monoclinic ordered TiS0.5Te1.5 (Pm), freestanding sheet, 2 layers; rVV10; density of electronic states g(E) within roughly 0.2 eV on either side of the Fermi level: 0.421 states/eV per atom